Relaxed structures from a DFT study of P on B's site at the P core of the 30° Shockley partial in BP (F-43m)

They can include metastable forms and reference structures, such as a clean host or a free molecule. Learned potentials proposed many of the starting structures, and made any amorphous part.

The defect in the dipole's cell (B287P289, charge -1, net moment 1 μB), relaxed in r2SCAN:
576
Lattice="17.1489 -15.7539 0.7958 16.2748 15.7539 -0.6512 0 0 12.8304" pbc="T T T"
P 10.004 7.552 -0.261
B 11.878 8.194 -0.163
B 22.999 8.202 -0.188
B 13.815 2.944 -0.053
P 13.77 4.911 -0.109
P 19.337 4.912 -0.082
B 15.625 5.562 -0.085
B 21.174 5.576 -0.122
P 15.61 7.527 -0.096
P 21.16 7.533 -0.13
B 17.465 8.179 -0.089
P 17.475 10.144 -0.066
P 11.895 10.168 -0.14
B 13.771 10.808 -0.078
B 19.328 10.797 -0.081
P 17.545 2.289 -0.015
B 19.378 2.951 -0.039
P 13.817 12.774 -0.012
P 19.363 12.763 -0.03
B 15.69 13.43 0.014
P 15.8 -0.336 0.088
B 12.13 0.323 0.09
B 17.626 0.324 0.067
B 21.471 -2.279 0.211
B 10.361 -2.339 0.26
B 8.569 -4.961 0.402
B 25.289 -4.86 0.443
P 8.54 -3.009 0.394
P 25.293 -2.858 0.404
P 6.724 -5.609 0.48
B 4.939 -2.337 0.584
B 27.21 -2.253 0.728
P 5.035 -0.351 0.706
B 3.218 0.323 0.771
P 32.959 -0.337 0.928
P 3.368 2.304 0.946
B 31.146 0.333 0.972
B 5.262 2.955 1.013
P 27.366 -0.284 1.09
P 5.303 4.926 1.088
B 27.6 3.02 1.231
B 7.18 5.571 1.229
P 9.05 2.447 1.3
P 27.621 4.961 1.261
B 9.067 8.218 1.312
P 25.769 2.394 1.414
P 10.954 4.919 1.404
B 23.936 5.609 1.377
P 23.926 7.55 1.386
B 10.98 2.949 1.457
B 22.142 2.968 1.506
P 16.559 4.904 1.529
P 22.106 4.927 1.468
B 12.822 5.565 1.472
B 18.404 5.56 1.521
P 12.813 7.536 1.458
P 18.387 7.52 1.511
B 14.678 8.182 1.503
B 20.233 8.174 1.487
P 20.234 10.13 1.507
P 14.692 10.15 1.528
B 16.554 10.802 1.547
B 20.408 0.333 1.642
P 14.759 2.281 1.575
P 20.318 2.297 1.565
B 16.603 2.941 1.576
P 16.596 12.768 1.604
B 18.454 13.426 1.599
B 16.823 -12.773 1.746
P 13.037 -0.357 1.715
P 18.579 -0.33 1.673
P 24.076 -0.274 1.668
B 14.862 0.317 1.68
P 14.967 -13.437 1.755
P 16.868 -10.81 1.806
B 18.729 -10.155 1.821
P 18.746 -8.188 1.846
B 15.039 -7.535 1.847
P 15.025 -5.576 1.838
B 16.869 -4.917 1.824
P 16.827 -2.954 1.779
B 13.119 -2.319 1.797
B 18.669 -2.294 1.773
P 9.299 0.335 1.801
B 13.188 -10.145 1.857
P 13.194 -8.192 1.877
B 20.608 -7.533 1.883
P 20.602 -5.563 1.869
B 11.326 -4.95 1.894
B 22.462 -4.897 1.925
P 11.296 -2.994 1.863
P 22.431 -2.926 1.862
B 24.284 -2.231 1.92
P 24.348 -8.198 2.015
B 9.501 -7.563 1.97
P 9.491 -5.619 1.979
B 25.763 0.535 1.988
P 26.232 -5.546 2.091
B 5.801 -4.98 2.113
B 7.642 -2.43 2.059
B 28.116 -4.92 2.249
P 5.808 -3.035 2.157
P 28.154 -2.948 2.319
B 5.897 0.32 2.343
B 30.056 -2.314 2.395
P 2.275 -0.339 2.365
B 0.452 0.329 2.412
P 7.557 -0.564 2.546
P 30.241 -0.335 2.56
B 28.463 0.335 2.637
P 6.177 2.273 2.627
P 28.514 2.329 2.778
B 8.095 2.902 2.908
P 8.115 4.892 2.886
B 26.701 5.613 2.886
B 24.84 3.114 2.98
P 24.841 5.014 2.976
B 9.997 5.552 2.979
P 10.002 7.542 2.952
B 11.875 8.19 3.048
B 23.001 8.173 3.021
P 11.931 2.25 3.122
P 23.057 2.334 3.115
B 13.794 2.926 3.147
P 13.759 4.897 3.097
P 19.339 4.907 3.124
B 15.617 5.554 3.122
B 21.178 5.567 3.084
P 15.605 7.521 3.111
P 21.159 7.521 3.078
B 17.46 8.175 3.118
P 17.47 10.14 3.141
P 11.891 10.168 3.071
B 13.767 10.807 3.134
B 19.321 10.793 3.128
B 23.092 0.355 3.218
P 17.549 2.286 3.19
B 19.383 2.946 3.167
P 13.81 12.775 3.2
P 19.351 12.758 3.181
B 15.683 13.429 3.225
P 17.727 -13.441 3.336
P 15.813 -0.338 3.291
P 21.306 -0.315 3.281
B 12.108 0.277 3.322
B 17.643 0.323 3.27
B 14.074 -12.765 3.386
B 19.6 -12.779 3.357
P 14.104 -10.806 3.44
P 19.65 -10.813 3.423
B 15.952 -10.151 3.421
P 15.964 -8.19 3.445
B 17.816 -7.534 3.447
P 17.805 -5.57 3.436
B 14.096 -4.929 3.444
P 14.057 -2.969 3.403
P 19.615 -2.949 3.402
B 15.889 -2.302 3.372
B 21.46 -2.278 3.421
B 21.523 -10.164 3.48
P 21.544 -8.188 3.503
B 12.271 -7.546 3.494
P 12.26 -5.595 3.49
B 19.656 -4.913 3.454
B 10.382 -2.436 3.514
P 10.349 -0.519 3.533
P 10.429 -8.204 3.553
B 23.414 -7.532 3.59
P 23.42 -5.545 3.562
B 8.574 -5.015 3.622
B 25.294 -4.867 3.649
P 8.553 -3.087 3.633
P 25.305 -2.871 3.606
P 6.722 -5.636 3.692
B 4.922 -2.342 3.798
B 27.234 -2.265 3.917
P 4.983 -0.348 3.933
B 25.798 0.53 3.874
B 3.184 0.327 3.997
P 27.475 -0.298 4.189
P 32.941 -0.337 4.154
B 31.121 0.332 4.202
P 3.36 2.307 4.161
B 5.258 2.954 4.231
P 5.3 4.925 4.301
B 27.615 3.025 4.408
B 7.181 5.561 4.449
P 25.793 2.388 4.478
P 27.627 4.962 4.459
B 9.066 8.215 4.524
P 9.124 2.199 4.602
P 10.951 4.887 4.617
B 23.934 5.604 4.613
P 23.926 7.542 4.614
B 10.982 2.907 4.683
B 22.137 2.967 4.724
P 16.558 4.903 4.735
P 22.104 4.925 4.685
B 12.817 5.551 4.681
B 18.404 5.558 4.727
P 12.81 7.525 4.666
P 18.386 7.518 4.718
B 14.675 8.176 4.71
B 20.23 8.17 4.693
P 14.69 10.144 4.734
P 20.23 10.124 4.714
P 24.181 -0.269 4.764
P 14.76 2.279 4.778
P 20.314 2.296 4.781
B 16.603 2.94 4.779
B 16.551 10.797 4.755
P 16.591 12.763 4.812
B 18.445 13.424 4.807
P 13.068 -0.36 4.923
P 18.571 -0.331 4.897
B 14.882 0.314 4.884
B 20.392 0.332 4.872
P 14.961 -13.437 4.969
B 16.819 -12.774 4.958
P 16.866 -10.81 5.015
B 18.727 -10.154 5.03
P 15.027 -5.578 5.047
B 16.869 -4.918 5.033
P 16.828 -2.956 4.988
B 13.13 -2.328 5.008
B 18.667 -2.295 4.984
B 9.311 0.246 5.024
B 13.192 -10.145 5.061
P 13.197 -8.194 5.085
P 18.746 -8.187 5.054
B 15.04 -7.536 5.055
B 20.609 -7.531 5.092
P 20.605 -5.56 5.076
B 11.341 -4.982 5.12
B 22.468 -4.893 5.131
P 11.319 -3.039 5.095
P 22.442 -2.918 5.065
B 24.307 -2.224 5.111
P 24.349 -8.204 5.228
B 9.507 -7.587 5.182
P 9.505 -5.657 5.19
P 26.229 -5.546 5.301
B 5.795 -4.988 5.318
B 7.636 -2.46 5.277
P 5.799 -3.044 5.366
B 28.11 -4.916 5.461
P 28.144 -2.939 5.536
B 30.04 -2.31 5.609
P 7.627 -0.56 5.645
P 2.256 -0.341 5.578
B 0.451 0.33 5.619
B 5.914 0.305 5.552
P 30.155 -0.326 5.794
P 6.186 2.265 5.839
B 28.312 0.359 5.874
P 28.468 2.335 5.991
B 8.121 2.86 6.114
P 8.127 4.865 6.09
B 26.71 5.592 6.095
B 24.902 2.959 6.18
P 24.874 4.929 6.18
B 10.001 5.545 6.185
P 10.003 7.536 6.158
B 22.997 8.187 6.227
P 11.971 2.266 6.333
P 23.082 2.313 6.316
P 13.769 4.904 6.305
P 19.335 4.909 6.332
B 15.623 5.559 6.33
B 21.173 5.571 6.293
P 15.608 7.523 6.319
P 21.157 7.524 6.285
B 11.876 8.186 6.253
B 17.462 8.176 6.326
P 17.469 10.139 6.349
P 11.893 10.163 6.276
B 13.768 10.805 6.338
B 19.32 10.791 6.335
B 23.226 0.359 6.4
P 17.545 2.287 6.398
B 13.817 2.938 6.36
B 19.378 2.949 6.375
P 13.813 12.772 6.403
P 19.344 12.756 6.387
B 15.683 13.428 6.43
P 17.728 -13.439 6.545
P 15.811 -0.339 6.504
P 21.378 -0.317 6.469
B 12.141 0.303 6.504
B 17.632 0.322 6.481
B 14.051 -12.772 6.597
B 19.598 -12.775 6.568
P 14.095 -10.809 6.65
P 19.649 -10.81 6.633
B 15.947 -10.154 6.63
P 17.806 -5.569 6.644
P 14.061 -2.972 6.614
P 19.62 -2.945 6.608
B 15.891 -2.303 6.582
B 21.47 -2.278 6.626
P 10.347 -0.381 6.592
B 21.522 -10.164 6.691
P 15.962 -8.191 6.654
P 21.544 -8.188 6.711
B 12.274 -7.559 6.709
B 17.815 -7.534 6.655
P 12.265 -5.611 6.708
B 14.098 -4.933 6.655
B 19.659 -4.911 6.661
B 10.377 -2.363 6.68
P 10.431 -8.221 6.765
B 23.414 -7.532 6.798
P 23.418 -5.544 6.771
B 8.587 -5.04 6.81
P 8.581 -3.125 6.812
P 25.293 -2.858 6.82
P 6.723 -5.63 6.895
B 25.289 -4.862 6.859
B 4.91 -2.345 7
B 27.21 -2.253 7.143
P 4.955 -0.346 7.127
B 3.164 0.331 7.2
P 32.946 -0.338 7.346
B 31.138 0.333 7.389
P 3.359 2.308 7.369
B 5.263 2.948 7.44
P 27.366 -0.284 7.506
P 5.303 4.92 7.508
B 27.601 3.019 7.649
B 7.186 5.551 7.65
P 27.622 4.959 7.681
B 9.068 8.214 7.727
P 9.143 2.232 7.82
P 25.768 2.394 7.83
P 10.961 4.899 7.825
B 23.936 5.605 7.794
P 23.928 7.545 7.802
B 11.002 2.925 7.889
B 22.142 2.967 7.922
P 16.561 4.906 7.944
P 22.106 4.925 7.884
B 12.824 5.56 7.889
B 18.406 5.561 7.936
P 12.814 7.531 7.874
P 18.389 7.521 7.926
B 14.678 8.181 7.918
B 20.234 8.174 7.901
P 14.69 10.148 7.943
P 20.235 10.13 7.92
P 14.769 2.284 7.99
P 20.317 2.297 7.98
B 16.609 2.943 7.99
B 16.552 10.8 7.963
P 16.591 12.766 8.021
B 18.446 13.426 8.016
P 7.662 -0.554 8.091
P 13.06 -0.347 8.125
P 18.581 -0.33 8.09
P 24.076 -0.273 8.083
B 9.381 0.287 8.143
B 14.878 0.32 8.093
B 20.409 0.333 8.058
P 14.964 -13.437 8.172
B 16.819 -12.773 8.163
P 16.866 -10.809 8.222
B 18.725 -10.153 8.237
B 16.87 -4.917 8.242
P 16.83 -2.955 8.196
B 13.126 -2.314 8.21
B 18.67 -2.294 8.19
B 13.19 -10.149 8.276
P 13.197 -8.198 8.298
P 18.745 -8.187 8.262
B 15.04 -7.537 8.265
B 20.606 -7.531 8.299
P 15.028 -5.578 8.257
P 20.601 -5.561 8.284
B 11.332 -4.954 8.313
B 22.461 -4.894 8.339
P 11.303 -2.993 8.278
P 22.43 -2.924 8.276
B 24.283 -2.23 8.335
P 24.351 -8.208 8.431
B 9.508 -7.581 8.387
P 9.504 -5.647 8.396
B 7.657 -2.455 8.406
B 25.763 0.535 8.404
P 26.232 -5.548 8.505
B 5.802 -4.979 8.522
P 5.813 -3.032 8.559
B 28.116 -4.921 8.664
P 28.154 -2.949 8.734
B 5.995 0.291 8.708
B 30.055 -2.315 8.811
P 2.254 -0.34 8.789
B 0.438 0.329 8.831
P 30.239 -0.336 8.978
P 6.211 2.255 9.036
B 28.462 0.335 9.055
P 28.513 2.328 9.196
B 8.13 2.875 9.325
P 8.129 4.879 9.296
B 26.701 5.615 9.307
B 24.84 3.115 9.397
P 24.841 5.016 9.394
B 10.004 5.554 9.391
P 10.004 7.543 9.365
B 23.005 8.181 9.433
P 11.97 2.277 9.541
P 23.057 2.335 9.531
P 13.771 4.909 9.513
P 19.341 4.91 9.54
B 15.625 5.562 9.537
B 21.18 5.571 9.5
P 15.611 7.527 9.526
P 21.162 7.526 9.492
B 11.877 8.192 9.462
B 17.465 8.18 9.533
P 11.893 10.169 9.486
B 13.768 10.808 9.549
B 19.326 10.798 9.54
B 23.092 0.356 9.634
P 17.551 2.289 9.607
B 13.818 2.944 9.568
B 19.385 2.948 9.583
P 17.474 10.144 9.556
P 13.811 12.775 9.616
P 19.361 12.764 9.59
B 15.684 13.43 9.643
P 15.816 -0.334 9.708
P 21.306 -0.314 9.697
B 12.111 0.312 9.701
B 17.645 0.325 9.687
P 17.723 -13.44 9.753
B 14.073 -12.766 9.804
B 19.596 -12.776 9.775
P 19.648 -10.811 9.839
B 15.951 -10.152 9.838
P 14.057 -2.963 9.818
P 19.615 -2.948 9.818
B 15.89 -2.299 9.788
B 21.459 -2.277 9.837
P 10.297 -0.357 9.763
P 14.104 -10.808 9.858
B 21.521 -10.163 9.894
P 15.964 -8.19 9.862
P 21.543 -8.186 9.916
B 12.27 -7.542 9.913
B 17.816 -7.533 9.863
P 12.258 -5.589 9.907
P 17.805 -5.57 9.853
B 14.095 -4.924 9.861
B 19.656 -4.912 9.87
B 10.363 -2.333 9.874
P 10.429 -8.201 9.976
B 23.412 -7.525 9.998
P 23.418 -5.541 9.972
B 8.58 -4.995 10.005
P 8.562 -3.057 10.001
P 25.305 -2.87 10.02
P 6.729 -5.624 10.1
B 25.294 -4.865 10.062
B 4.935 -2.334 10.202
B 27.234 -2.265 10.333
P 5.034 -0.344 10.322
B 25.798 0.531 10.291
B 3.211 0.323 10.386
P 27.475 -0.298 10.605
P 32.942 -0.337 10.575
B 31.122 0.331 10.622
P 3.368 2.303 10.567
B 5.265 2.946 10.633
P 5.304 4.924 10.706
B 27.615 3.026 10.826
B 7.177 5.587 10.839
P 25.793 2.389 10.895
P 27.626 4.964 10.878
B 9.066 8.224 10.933
P 9.134 2.258 11.019
P 10.961 4.909 11.031
B 23.935 5.613 11.029
P 23.926 7.554 11.03
B 10.996 2.937 11.094
B 22.138 2.971 11.14
P 22.105 4.929 11.101
B 12.825 5.564 11.096
B 18.407 5.563 11.143
P 12.816 7.534 11.081
P 18.39 7.524 11.133
B 14.68 8.182 11.125
B 20.235 8.179 11.107
P 14.695 10.149 11.15
P 20.239 10.135 11.126
P 24.18 -0.268 11.18
P 14.767 2.288 11.197
P 20.314 2.298 11.197
B 16.609 2.945 11.198
P 16.562 4.908 11.151
B 16.557 10.801 11.169
P 16.601 12.766 11.227
B 18.46 13.427 11.22
P 7.627 -0.516 11.335
P 13.053 -0.341 11.32
P 18.57 -0.329 11.314
B 9.338 0.31 11.328
B 14.875 0.324 11.296
B 20.392 0.334 11.289
P 14.962 -13.438 11.386
B 16.819 -12.774 11.375
P 16.867 -10.81 11.431
B 18.727 -10.153 11.445
B 16.868 -4.916 11.449
P 16.826 -2.954 11.404
B 13.12 -2.308 11.416
B 18.667 -2.294 11.4
B 13.191 -10.143 11.478
P 13.195 -8.191 11.501
P 18.746 -8.186 11.47
B 15.039 -7.534 11.471
B 20.609 -7.53 11.506
P 15.025 -5.575 11.463
P 20.605 -5.559 11.491
B 11.325 -4.942 11.518
B 22.468 -4.892 11.545
P 11.293 -2.982 11.475
P 22.442 -2.917 11.48
B 24.307 -2.224 11.526
P 24.346 -8.188 11.628
B 9.5 -7.557 11.599
P 9.49 -5.611 11.604
B 7.651 -2.405 11.621
P 26.23 -5.541 11.714
B 5.805 -4.97 11.728
P 5.822 -3.022 11.764
B 28.111 -4.914 11.876
P 28.145 -2.938 11.951
B 30.041 -2.309 12.025
P 2.289 -0.339 11.984
B 0.472 0.328 12.032
B 6.006 0.31 11.963
P 30.156 -0.325 12.211
P 6.193 2.276 12.239
B 28.313 0.359 12.29
P 28.469 2.335 12.407
B 8.083 2.967 12.469
P 8.112 4.932 12.474
B 26.707 5.602 12.509
B 24.902 2.962 12.595
P 24.874 4.934 12.595
B 10 5.571 12.591
P 11.963 2.285 12.744
P 23.082 2.315 12.732
B 23.226 0.36 12.815
P 10.34 -0.382 12.869
P 21.378 -0.317 12.884
P 17.735 -13.441 12.958
B 14.052 -12.772 13.013
B 19.604 -12.778 12.978
P 19.652 -10.812 13.045
B 15.948 -10.154 13.045
P 14.051 -2.965 13.024
P 19.62 -2.945 13.023
B 15.884 -2.3 12.996
P 14.096 -10.809 13.065
B 21.524 -10.164 13.099
P 15.963 -8.19 13.068
P 21.545 -8.188 13.123
B 12.268 -7.545 13.117
B 17.816 -7.533 13.07
P 12.254 -5.59 13.111
P 17.806 -5.569 13.059
B 14.092 -4.925 13.066
B 19.659 -4.911 13.076
P 10.425 -8.205 13.179
B 23.413 -7.527 13.208
P 23.418 -5.542 13.184
